We ran ωB97M-V/SMD//B3LYP-D4 on the third transition state in the aqueous cleavage of the Sc-O bond of Sc(OH)2(H2O)-OSi(OH)3 (a cluster model of a silicate of Sc) by HF with H3O⁺ (3 further explicit waters, etchant at 1 mol/L, its parts already together, a path on which the metal first binds the new group; at this point: Sc-O breaks) and found that its Wiberg bond order (WBO) of the scandium–oxygen bond to the leaving group is 0.12, its partial charge on the central Sc from IAO population analysis is 1.43 e and its IAO atomic charge on the departing O atom is -0.88 e.